Calculated properties

| Compound | Symmetry | System | Theory | Remark | Result |
|---|---|---|---|---|---|
| a-InGaO (In:Ga = 2:1) | - | In atom (neighbours O at 1.95, 2.03, 2.04 and 2.07 Å; nearest metal In at 3.12 Å; 4.68 Å from the defect) at an O vacancy (charge +1; the missing O was bonded to 2 In and 1 Ga; nearest metals Ga at 1.9 Å, In at 2.0 Å, In at 2.7 Å, In at 3.3 Å and In at 3.5 Å) | LAK on r2SCAN geometries | a learned potential made the glass; it may ionize in a larger cell; this form is never the stable one in HSE06 | spin-up minus spin-down s-electron count in the atomic PAW sphere 0.002 electrons; atomic p spin population (PAW sphere) 0.001 electrons; spin-up minus spin-down d occupation in the atom's PAW sphere 0.000 electrons |
| an isolated pair of neutral Fe and Ba atoms | - | lowest electronic state found, the interaction energy over the bare nuclei's repulsion | scalar-relativistic r2SCAN | not checked against measurements | screening function at an interatomic distance of 2.2 Å -9.67e-05 |
| otherwise H-covered Si(001)-2×1 | - | reaction H* + Br* → HBr(g) (recombinative desorption) at the two atoms of one dimer (Si-H and Ge-Br), 2.36 nm² cell | r2SCAN+rVV10 | not checked against measurements | reaction energy including product desorption 2.70 eV; pre-desorption reaction energy (to adsorbed products) 2.50 eV; desorption energy E_des (gaseous product) 0.20 eV |
| Ru(CH2CHCHCH2)(PhEt) adsorbed on Ru(0001) precovered with 0.6 PhEt per nm² | - | 1.59 nm² cell, PhEt: ethylbenzene | r2SCAN+rVV10//rev-vdW-DF2 | the same calculation in rev-vdW-DF2 missed its lab check on clean surfaces | E_ads (negative if bound) -3.27 eV; ΔE_ads relative to the clean surface (positive = weaker adsorption) 0.65 eV |
| reaction Sc(cyclo[CCHCHCHCH])* → Sc* + cyclo[CCHCHCHCH]* on Al/Sc-terminated Al3Sc(111) precovered with 10.3 N per nm² | - | 1.16 nm² of surface per periodic cell | rev-vdW-DF2 | the barrier may be far too high, as the path may not begin at the reactant's lowest pose; the saddle has no imaginary mode on a rigid slab; the surface itself rearranges; the layer rearranges into a higher form than its reference, and a lower one may exist; may include a further rebuilding of the surface | transition-state Sc–C bond length for the bond being broken 2.63 Å; zero-point vibrational energy correction to the forward reaction barrier -0.05 eV |
| initially bare Si(100), with buckled dimers (p(2×2)), then modified (added Cl: 10.2 per nm²) | - | recoil ejection of SiCl3 from the surface, kick along the outward normal to the group SiCl3 as a whole, which has 1 Si-Si bond to the surface and whose Si lies 1.03 Å below the highest atom, 1.18 nm² cell at 0 K | r²SCAN | - | length of its Si-Si bond to the surface (before the kick) 2.38 Å; mean Si-Cl bond length within the group (before the kick) 2.04 Å; total QTAIM charge of the group prior to recoil -0.08 e |
| bare NiAl(110) | - | Al atom (bonded to 3 Cl, and to Ni of the surface) of intact adsorbed AlCl3, coverage 1.08 per nm² | r2SCAN ΔSCF on r2SCAN+rVV10 geometries | its lab check passed, but had no case like this | Al 2p3/2 binding energy shift relative to the substrate peak 1.52 eV; initial-state contribution to the Al 2p3/2 core-level shift relative to the substrate peak 1.08 eV; Al 2p3/2 XPS shift due to final-state effects, measured from the substrate's own peak 0.44 eV |
| Ti2Pd3 | Cmcm | r2SCAN-relaxed structure, c < b < a | HSE | - | mean Fermi velocity vF 4.04 ×10⁵ m/s |